{"formula": "gaseous GeCl3(OiPr)", "case": "name: trichloro(isopropoxy)germane", "xc": "ωB97X-D3(BJ)", "largest Cl-Ge-O angle [degrees]": 111}
{"formula": "gaseous GeCl3(OEt)⁺", "case": "doublet, cation of: trichloro(ethoxy)germane", "xc": "ωB97X-D3(BJ)", "remark": "the ion is at best metastable", "largest Cl-Ge-O angle [degrees]": 105}